Simulation summary

compound  space group  system  method  remark  result
RuRhAl2(110)  Fm-3m  6.3 Å thick film  HSEsol  -  WF 4.8 eV
MgPd2Cu  Fm-3m  -  DFT-PBEsol  -  single-crystal elastic constant C44 89.94 GPa; isotropic Poisson ratio (VRH) 0.332; polycrystalline longitudinal elastic wave velocity vl 4.892 km s⁻¹; polycrystalline transverse sound velocity 2.455 km s⁻¹; elastic Debye temperature θD 340.1 K
VNb2TaO8(010)  Imm2  3.4 Å thick film  DFT-HSE06  not the ground state; doubtful: it includes the strain energy of another functional's geometry  surface energy per unit area 0.8 J/m^2
CoPdP  P4/nmm  Rh at the Co position, 1 out of 8  DFT-HSE06  -  substitutional energy -0.8 eV
Au12CuIn3  P4/mmm  neutral Cu-on-In antisite defect (site 1 of 2), pure-element reservoirs, 32-atom supercell  DFT-HSE06  doubtful: it includes the strain energy of another functional's geometry  defect formation energy 0.4 eV
Ni2VS4  Imma  -  PBEsol+DMFT  -  largest persistent d-electron local moment in the paramagnet 0.747 μB; largest equal-time local magnetic moment of any d shell 1.936 μB
FePd2Pt2  Cm  -  DFT-r2SCAN  -  bulk modulus B 213 GPa
SrMg2Rh2  I4/mmm  -  DFT-HSE06  -  bulk modulus B 69 GPa